Calculated properties

ordered AlSb₀.₅As₀.₅ (I4̄2d) by HSE06 hybrid DFT => calculated band gap 1.83 eV
PtGeSe(010) deposited on AuBr(001) by r2SCAN+rVV10 => work of separation 0.327 J/m², shortest distance across 3.43 Å, interface dipole 0.520 eV
TiGe₂(001) deposited on trigonal SiO₂(011̄1) by r2SCAN+rVV10 => shortest distance across 1.85 Å, interface dipole -0.563 eV
TaB₂(101̄2)/CdTe(110) interface by r2SCAN+rVV10 with HSE06 band edges (remark: this method failed a lab check: a barrier's change between two metals on one substrate) => electron barrier 0.0677 eV, hole barrier 1.22 eV
P4/mmm FeNi(100) on Pnma MoO3(100) by r2SCAN+rVV10 (remark: this method failed a lab check: work of separation) => work of separation 1.83 J/m²
Fm-3m Au(100) on Immm Na2PtO2(010), fit 2 by r2SCAN+rVV10 (remark: this method failed a lab check: work of separation) => work of separation 1.25 J/m²
GaP0.5625Sb0.4375/GaP on GaAs0.75P0.25(001) by HSE06 + spin-orbit coupling => electron barrier from the first layer into the second -0.193 eV, hole barrier from the first layer into the second 0.732 eV, calculated first layer's gap 1.22 eV, calculated second layer's gap 1.76 eV
Ni₃B(011) deposited on V₂AlC(0001), fit 2 by r2SCAN+rVV10 => work of separation 5.35 J/m², shortest distance across 2.16 Å, contact potential 0.00571 eV
YFe₄Si₂ (Pnnm) by r2SCAN meta-GGA => density 6.14 g/cm³, energy above competing phases 31 meV/atom, cohesive energy 4.98 eV/atom, states at Fermi level 0.42 per eV per atom
Ca4As2O (I-42d) by r2SCAN+rVV10 => volume 28.4 Å³ per atom
P63/mmc MoS2(0001) on P63/mmc InGaO3(0001) by r2SCAN+rVV10 => work of separation 0.297 J/m², shortest distance across 3.13 Å, interface dipole -0.248 eV
Pm-3m YMg(110) on Pnma La2TiO5(010) by r2SCAN+rVV10 => shortest distance across 2.17 Å, interface dipole 2.04 eV